1. Al5P2As2Sb [R3m, rhombohedral]: MACE-MPA-0 (machine-learned potential) (remark: without LO-TO splitting) highest optical phonon frequency at Γ 436 cm-1